Calculated properties

crystal; space group; theory; remark; result
Sn3SiC4; P-43m; PET-OMat-S (machine-learned potential); -; volume 14.7 Å³/atom
Ni4ReEr; F-43m; PBEsol; doubtful; energy of formation 0.03 eV/atom